Calculated properties

## vacancy-ordered double perovskite Rb2PdBr6 in Fm-3m, (111) surface, ending in RbBr3 over Pd, from the bulk band edges
r2SCAN+rVV10 results
ionization energy: 6.33 eV